Computed values

HISS gives O_i near the a-HfO2/a-Al2O3 interface (on the a-Al2O3 side, 1.5 Å from interface 1, bonds: 2 O at charge +2, 2 Al and 1 Hf at charge -2) (remark: one site in one model; a metastable level in HSE06; not converged with the cell's size; the same calculation in HSE06 missed its lab check) a thermodynamic transition level ε(0/-1) relative to the valence band maximum of amorphous HfO2 of 3.41 eV and a thermodynamic transition level ε(-1/-2) relative to the valence band maximum of amorphous HfO2 of 1.62 eV.

HSE06 gives interstitial O near the interface of amorphous HfO2 on amorphous SiO2 (1.3 Å into the amorphous HfO2 from interface 1, bonded to 3 Hf at charge +1, bonded to 1 Hf + 1 Si at charge -2) (remark: one site in one model; a metastable level; includes a wider rearrangement of the stack; the defect moves or rebonds away from this site; not converged with the cell's size; its depth differs with its charge; this method missed its lab check) a thermodynamic transition level ε(0/-1) relative to the valence band maximum of amorphous HfO2 of 2.09 eV, a CTL (0/-1) depth below the a-HfO2 CBM of 3.47 eV, a thermodynamic transition level ε(0/-1) relative to the valence band maximum of amorphous SiO2 of 2.90 eV and a CTL (0/-1) depth below the a-SiO2 CBM of 4.57 eV.